Simulation summary

## a-In-Zn-O (cation ratio In:Zn = 1:3), O atom (of those within 4 Å) whose 1s level changes most at an O vacancy holding one H (charge +1)
LAK ΔSCF on r2SCAN geometries results
remark: not checked against measurements; a learned potential made the glass; without the cell's charged background, about 0.2 eV higher per unit of positive charge; some sites aren't minima in HSE06; some sites include a lasting rearrangement of the glass
average O 1s chemical shift from the mean oxygen binding energy in the defect-free film (12 sites): 0.16 eV
shift in O 1s core-electron binding energy (ΔCEBE) from the O average of the film without defects, minimum of 12 sites: -0.47 eV
O 1s core-level shift (CLS) from the mean O 1s BE of the defect-free film, maximum across 12 sites: 0.58 eV

## clean Cu(111) surface, surface Cu atom (bonded to H and 9 Cu, and to Si of the adsorbate; 0.1 Å above the adsorbate-free surface's top heavy atom) beside the adsorbed product of the step SiH2Cl2 → SiH2Cl* + Cl*, surface coverage 1.14 nm⁻²
r2SCAN ΔSCF on r2SCAN+rVV10 geometries results
remark: its lab check passed, but had no case like this; the product may have lower forms
EB(Cu 2p3/2) (EF = 0, calibrated to one experimental line): 933.06 eV
Cu 2p3/2 binding energy shift relative to the substrate peak: 0.25 eV
initial-state Cu 2p3/2 chemical shift referenced to the substrate signal: 0.31 eV
final-state contribution to the Cu 2p3/2 core-level shift relative to the substrate peak: -0.06 eV

## Mg/Hf co-substituted wurtzite AlN with cation-site fractions of 8.33% Mg and 8.33% Hf, (0001)-oriented film at 0% biaxial strain, single Al40Mg4Hf4N48 special quasirandom structure, monodomain
r2SCAN results
remark: not checked against measurements
stiffness matrix element C11: 356 GPa
stiffness matrix element C12: 139 GPa
stiffness matrix element C13: 114 GPa
stiffness matrix element C33: 305 GPa
stiffness matrix element C44: 110 GPa

## the reaction Mo(N(CH3)2)2* → Mo(N(CH3)2)* + N(CH3)2* on Si-terminated hexagonal MoSi2(10-11)
harmonic transition-state theory on rev-vdW-DF2 results
remark: this method missed its lab check on barriers; only an estimate, as no saddle converged
log10 of the forward rate coefficient in s⁻¹ at 200 °C: 8.4
log10 of the forward rate coefficient in s⁻¹ at 300 °C: 9.2
log10 of the forward rate coefficient in s⁻¹ at 400 °C: 9.8
common logarithm of the rate constant of the back reaction in s⁻¹ per site, at 300 °C and unit coverages: 6.7

## an O vacancy near the interface of amorphous HfO2 on amorphous InGaZnO4, 1.8 Å into the amorphous HfO2 from interface 1, at a site bonded to 3 Hf
TASK results
remark: one site in one model; shallow levels aren't counted; a lower structure may be missing
most stable charge state over the full EF range of the a-InGaZnO4 bandgap: 2 e

## a-In-Ga-O (cation ratio In:Ga = 3:1), H atom (of a hydroxyl; nearest O at 0.989 and 1.89 Å; its O has Ga at 2.12 Å (which has 5 O), In at 2.23 Å (5 O), In at 2.25 Å (5 O)) at interstitial H (charge +1; as a hydroxyl; nearest metals In at 2.4 Å, Ga at 2.6 Å, In at 2.7 Å, In at 2.9 Å and Ga at 3.2 Å)
LAK on r2SCAN geometries results
remark: such values missed their lab check, which had only other elements; a learned potential made the glass
²H quadrupole coupling constant C_Q: 0.228 MHz
quadrupolar asymmetry parameter ηQ: 0.03

## freestanding (001)-oriented HfO2 thin film 6 cation layers thick, cut from the ferroelectric orthorhombic Pca2_1 phase, polar c axis, 1 H2O adsorbed on each surface per 26 Å² cell, surfaces labeled by the as-cut polarization
LDA on r2SCAN+rVV10 geometries results
remark: the same calculation in r2SCAN+rVV10 missed its lab check; the film left that phase as it relaxed, and what it became depends on the search; rough, as the bare film leaves this phase
binding energy per adsorbed H2O relative to the pristine film (negative for favorable binding): -2.012 eV

## gas-phase reaction HfCp2Cl2 + SiH3NHSiH3 → Hf(N(SiH3)2)CpCl2 + CpH, second reactant: a molecular model of an imide bridge; surface modeled: silicon nitride
PBE0-D3(BJ)//ωB97X-D3(BJ) results
remark: not checked against measurements
enthalpic barrier at 298 K from infinitely separated reactants along the singlet reaction path: 108.1 kJ mol⁻¹

## As_Se in free-standing monolayer 1T-ZrSe2
rev-vdW-DF2 results
remark: depends on the cell's size; not checked against measurements
q = 0 formation energy w.r.t. solid As and solid Se: 1.96 eV

## rearranged form of amorphous InGaZnO4 with OH, recoil ejection of Ga(OH) from the surface, 16.61 eV center-of-mass recoil of Ga(OH) along the outward normal, with its Ga atom 2.48 Å below the highest atom and 3 Ga-O bonds to the substrate, cell area 1.16 nm², T = 0 K, one trajectory
r2SCAN molecular dynamics results
remark: may be off, as the trajectory didn't conserve energy well; a learned potential made the glass
maximum magnitude of the restoring force acting on the outgoing Ga(OH): 5.42 eV/Å
upward displacement of the Ga(OH) at maximum restoring force: 1.26 Å
polar angle of the GaO(OH) flight direction upon escape from the surface: 55 deg
in-plane COM kinetic energy of the outgoing GaO(OH) as it escapes the surface: 1.95 eV
rotational and vibrational kinetic energy of GaO(OH) on leaving the surface: 0.66 eV
kinetic energy in the slab upon escape of the GaO(OH) species: 1.97 eV

## molybdenum [#229], substitutional Ti-Ti pair on Mo sites, supercell size: 108 sites
r2SCAN results
remark: this method missed its lab check on indium's pairs in Cu and Ag
Eb of the most stable configuration found (Eb > 0 for attraction): -0.029 eV

## gas-phase reaction Al(CH3CH(CH3)O)(N(CH3)2)2 → AlH(CH3CH(CH3)O)(N(CH3)2) + CH3NCH2
PBE0-D3(BJ) results
remark: the same calculation in ωB97M-V missed its lab check on main-group barriers; the saddle lies below the separated products
transition-state enthalpy relative to reactants at 298 K, one step: 172.0 kJ mol⁻¹
ΔS‡ at 298 K and 1 bar for one step: 4 J/(mol K)

## free pair of neutral iron and bromine atoms, most stable electronic state found, E = 0 for the dissociated atoms
scalar-relativistic Hartree-Fock results
remark: not checked against measurements
pair potential V(r) at r = 1.2 Å: 47.10 eV
pair potential V(r) at r = 1.3 Å: 30.81 eV
pair potential V(r) at r = 1.4 Å: 20.15 eV
pair potential V(r) at r = 1.5 Å: 13.01 eV
pair potential V(r) at r = 1.6 Å: 7.862 eV
pair potential V(r) at r = 1.8 Å: 1.726 eV

## a-Ga-Zn-O (cation ratio Ga:Zn = 2:1), Zn atom (bonded to 4 O; 3.41 Å from the defect) at an O vacancy holding one H (charge -1; as H on metal; the missing O was bonded to 2 Ga and 2 Zn; nearest metals Ga at 1.1 Å, Ga at 1.7 Å, Zn at 2.5 Å, Ga at 3.2 Å and Zn at 3.4 Å)
LAK on r2SCAN geometries results
remark: such values missed their lab check; a learned potential made the glass; metals trap two of the electrons, and in HSE06 such forms are almost never as stable as charge +1; includes a lasting rearrangement of the glass
electric quadrupole interaction constant C_Q(⁶⁷Zn): -30.2 MHz

## zinc-blende SiGe [F-43m], B on Si's site next to a vacancy of Si, an ordered alloy, charge 0, spin 1/2, about Cs symmetry, nucleus: Ge with 3 Si at 2.41 to 2.46 Å, 3.7 Å from the atom with the most spin, mean of 2 alike
HSE06 results
remark: rough, as it's sensitive to the k-mesh; the isotropic part lacks core polarization
isotropic ⁷³Ge hyperfine constant: -35.2 MHz
⁷³Ge axial hyperfine parameter b (defined by A∥ = a + 2b): -2.78 MHz

## aqueous HF + H3O⁺ etch step on SiN_x (cage cluster Si4(NH)6, Si-N bond broken at corner SiF-NH, other corners H-passivated), associative reaction path, 1 M etchant as a preformed complex, 3 added explicit waters
ωB97M-V/C-PCM//B3LYP-D4 results
remark: this method missed its lab check
complexation free energy at 25 °C (reactant complex minus separated reactants): -26.6 kJ mol⁻¹
Gibbs activation energy ΔG‡ of TS1 measured from the separate reactants (2 H transfers with formation of the Si-F bond, 25 °C): -11.7 kJ mol⁻¹
ΔG(separated reactants → intermediate adduct) at 25 °C: -95.7 kJ mol⁻¹
ΔGPC relative to isolated reactants (T = 25 °C): -169.0 kJ mol⁻¹

## gaseous TiFCl, name: chlorofluorotitanium
ωB97M-V without VV10//ωB97X-D3(BJ) results
remark: not checked against measurements
orientationally averaged static electronic polarizability: 8.91 Å^3

## H/Si(110) at a coverage of one H on every top-layer Si atom, etch step (*Si)(*SiH)2SiH + HBr(g) → (*Si)(*SiH)2SiBr + H2(g) (HBr replacing H), simulation cell of 1.25 nm²
transition-state theory on HSE06-D3(BJ)//r2SCAN+rVV10 with a ωB97M-V cluster correction results
remark: r2SCAN+rVV10 missed its lab check on barriers
log₁₀ of the barrier-crossing rate (s⁻¹ per free site) from the gas phase at 25 °C and 1 Torr: -18.3
log₁₀ of the barrier-crossing rate (s⁻¹ per free site) from the gas phase at 250 °C and 1 Torr: -9.0
log₁₀ of the barrier-crossing rate (s⁻¹ per free site) from the gas phase at 600 °C and 1 Torr: -3.9
log10 of the rate constant in s⁻¹ for reaction from the adsorbed state at 25 °C: -10.6

## the gas-phase dissociative ionization e⁻ + BO(OH) → BO⁺ + OH + 2 e⁻
ωB97M-V//ωB97X-D3(BJ) results
remark: not checked against measurements
thermodynamic threshold (T = 0 K): 19.18 eV

## F⁻-induced Ge–H bond scission in the SiGe model cluster Ge(SiH3)(OH)2–H in water, associative pathway, 3 additional explicit waters, etchant concentration 1 mol/L
ωB97M-V/SMD//B3LYP-D4 results
remark: this method missed its lab check
complexation free energy at 25 °C (reactant complex minus separated reactants): 26.2 kJ mol⁻¹
first transition-state free energy referenced to the reactants at infinite separation (germanium–fluorine bond formation, 25 °C): 43.9 kJ mol⁻¹
Gibbs free energy at 25 °C of adduct intermediate Int1 referenced to the infinitely separated reactants: 36.9 kJ mol⁻¹
relative Gibbs energy ΔG of INT2 (bond cleaved, incoming group bound to the central atom, 25 °C, separated reactants as zero): 132.9 kJ mol⁻¹
ΔGPC relative to isolated reactants (T = 25 °C): 4.3 kJ mol⁻¹

## Ge–H bond scission by OH⁻(aq) in the GeH(GeH3)2-H cluster model of germanium, reactants plus 3 explicit H2O, etchant conc. 1 M, direct non-adduct route
ωB97M-V/C-PCM//B3LYP-D4 results
remark: this method missed its lab check; the change with temperature is unreliable; rough, as its top isn't a saddle; ωB97M-V's barriers for Ge and SiGe are far above those from measured etch rates
log10 of the Eyring rate constant per bond (s⁻¹) at 80 °C and 1 M etchant: -8.2

## gas-phase oxidative addition Ru(C2H5)Cp(CO) + CH3CH2I → Ru(C2H5)2CpI(CO)
ωB97X-D3(BJ) results
Hirshfeld atomic charge on ruthenium in reactant 1: 0.29 e
length of the reacting C–I bond in the second reactant: 2.13 Å
MBO(C–I) for the reacting bond in the second reactant: 1.03
Hirshfeld charge q(C) at the reaction centre of the second reactant: -0.08 e

## gas-phase reaction CHCCHO → CHCCO + H
a collision-limit estimate on PBE0-D3(BJ) with Lindemann falloff results
remark: not checked against measurements
upper-limit log10 k (k in s⁻¹) at 300 °C with 100 Pa of N2 as bath gas: -15.6

## aqueous cleavage of the Si-N bond of Si(NH2)2(OH)-NHSiH3 (a cluster model of silicon nitride) by water (helped by NH4⁺), associative pathway, 3 additional explicit waters, etchant concentration 1 mol/L
ωB97M-V/SMD//B3LYP-D4 results
remark: this method missed its lab check; the change with temperature is unreliable; ωB97M-V's Si-N barriers are far below those from measured etch rates
ΔG‡ at 80 °C (maximum rise in G from the reactants or any prior minimum): 53.4 kJ mol⁻¹
log10 of the Eyring rate constant per bond (s⁻¹) at 80 °C and 1 M etchant: 5.0